Computed values

When a surface Ta atom (bonded to 5 N, and to O of the adsorbate; 0.5 Å below the adsorbate-free surface's top heavy atom; one of 2 alike) beside reacted acetylacetone (enol) (split into C5H7O (on Ta) and OH (on Ta)) on clean c-TaN(100) with a distorted structure (adsorbed at a surface density of 0.65 × 10¹⁴ per cm²) is calculated with r2SCAN ΔSCF on r2SCAN+rVV10 geometries (remark: its lab check passed, but had no case like this; the thin slab distorts; the surface is metastable, as it has a lower form; the slab is probably too thin, so it may be 0.4 eV off; its calibration, in a metal, may not carry over; other products may be lower), the Ta 4f7/2 core-level binding energy (CLBE, Fermi-level reference, aligned to one measured peak) is 24.12 eV.